Compound; Symmetry; Theory; Magnetic moment per atom [μB per atom]
Rb2CeAcTe4 (rubidium cerium actinium telluride); P2/m; r²SCAN+rVV10; 0.00
Ni4Al intermetallic; I4/m; DFT-r2SCAN; 0.31
YTaCo; P4/nmm; DFT-r2SCAN; 0.00
CeHfF7 (cerium hafnium fluoride); P2_1; r²SCAN+U; 0.11
RbNi(SeO4)2; R-3; r²SCAN+U; 0.00
SnNb3(PO4)6; R3; DFT-r2SCAN; 0.03
Co3Ga2Ge (cobalt gallium germanide); Cmmm; DFT-r2SCAN; 0.32
BiMnS2Br; C2/m; DFT-r2SCAN; 0.00
Sr3NbV2O9 (strontium niobium vanadium oxide); P2; r²SCAN+U; 0.00
Tl2NbBr4F2; I4/mmm; r²SCAN+rVV10; 0.00
Cr3Ir2N; P4132; DFT-r2SCAN; 0.00
Y6AgGe2 (yttrium silver germanide); P-62m; DFT-r2SCAN; 0.41
ZnCrP2O7; P-1; r²SCAN+U; 0.36
GdBi2O4Cl; P4/mmm; DFT-r2SCAN; 0.00
LaMn4Si2 (lanthanum manganese silicide); P4_2/mnm; DFT-r2SCAN; 0.00
CoNi2 intermetallic; P2_1/m; DFT-r2SCAN; 1.10